crystal, space group, theory, resistivity–mean free path product along the worst axis [×10⁻¹⁶ Ω m²]
La2Mg15Ag2, R-3m, DFT-r2SCAN, 30.5